* reaction Mo((CH3)3CN)2(N(CH3)2)2(g) + 8 H2O(g) → Mo(s) + 2 CH3C(CH2)CH3(g) + 4 CO2(g) + 15 H2(g) + 2 N2(g): RPBE//rev-vdW-DF2 (remark: this method missed its lab check, putting depositions too far uphill) E<sub>elec</sub>(products) − E<sub>elec</sub>(reactants) 5.66 eV, Gibbs free energy change at 200 °C for gaseous reactants and products each at 1 bar -5.56 eV, Gibbs free energy change at 300 °C for gaseous reactants and products each at 1 bar -7.27 eV, Gibbs free energy change at 400 °C for gaseous reactants and products each at 1 bar -9.02 eV
* reaction Ru(Me-amd)2(CO)2(g) + 4 Zn(C2H5)2(g) → Ru(s) + 4 Zn(g) + 10 C2H4(g) + 4 HCN(g) + 2 CO(g) + 7 H2(g), Me-amd: N,N'-dimethylacetamidinate: optB88-vdW//rev-vdW-DF2 (remark: this method missed its lab check, putting depositions too far uphill) E<sub>elec</sub>(products) − E<sub>elec</sub>(reactants) 17.51 eV, Gibbs free energy change at 200 °C for gaseous reactants and products each at 1 bar 1.16 eV, Gibbs free energy change at 300 °C for gaseous reactants and products each at 1 bar -1.76 eV, Gibbs free energy change at 400 °C for gaseous reactants and products each at 1 bar -4.67 eV
* reaction Ir(MeCp)(cod)(g) + 75/2 H2O2(g) → Ir(s) + 14 CO2(g) + 47 H2O(g), cod: 1,5-cyclooctadiene: optB88-vdW//rev-vdW-DF2 (remark: this method missed its lab check, putting depositions too far uphill) E<sub>elec</sub>(products) − E<sub>elec</sub>(reactants) -115.90 eV, Gibbs free energy change at 200 °C for gaseous reactants and products each at 1 bar -131.47 eV, Gibbs free energy change at 300 °C for gaseous reactants and products each at 1 bar -134.55 eV, Gibbs free energy change at 400 °C for gaseous reactants and products each at 1 bar -137.54 eV
* reaction Rh(C2H4)2(acac)(g) + 5/2 H2(g) → Rh(s) + 2 C2H4(g) + 2 CO(g) + 3 CH4(g), acac: acetylacetonate: RPBE//rev-vdW-DF2 (remark: this method missed its lab check, putting depositions too far uphill) E<sub>elec</sub>(products) − E<sub>elec</sub>(reactants) -0.98 eV, Gibbs free energy change at 200 °C for gaseous reactants and products each at 1 bar -3.73 eV, Gibbs free energy change at 300 °C for gaseous reactants and products each at 1 bar -4.30 eV, Gibbs free energy change at 400 °C for gaseous reactants and products each at 1 bar -4.86 eV